Calculated properties

monoclinic FePd₂Co₂Pt₄ (#8) | PET-OMat-S (machine-learned potential) | incompressibility: 145 GPa
monoclinic Ti₃TaNb₂GeSi₂ (#8) | PET-OMAD-S (machine-learned potential) | incompressibility: 164 GPa
tetragonal RePd₂Co (#139) | PET-OMat-S (machine-learned potential) | incompressibility: 222 GPa
Fe4PtPdNi2 (Cmmm), at 10 GPa | PET-OMat-S (machine-learned potential) | incompressibility: 355 GPa
cubic RhMn (#221) | DFT-LDA | incompressibility: 229 GPa
cubic K₃TeF (#221) | r²SCAN | incompressibility: 24 GPa
Ba4HgPb2 (R-3m) | r²SCAN | incompressibility: 23 GPa
FeV3P4 (Pm) | PET-OMat-S (machine-learned potential) | incompressibility: 160 GPa